According to transition-state theory on r2SCAN+rVV10 (no better than guessing on published processes), the initial uptake of bis(tert-butylimido)bis(dimethylamido)molybdenum after the inhibitor acetic acid (100 Pa; a full layer wherever it stays) on pristine Mo(110) compared with an amorphous Si₃N₄ surface carrying 4.3 NH₂ and 4.3 NH groups per nm² (10 Pa precursor partial pressure) (remark: this method missed its lab check on sticking probabilities; first steps on ideal surfaces, not a film's selectivity; one patch of a glass that a learned potential made; the slab has a lower form; this approach missed its lab check on selectivity; uptake on Si3N4 is rough) has a log10 of the uptake rate on Mo(110) over that on Si3N4 (150 °C) of 8.5.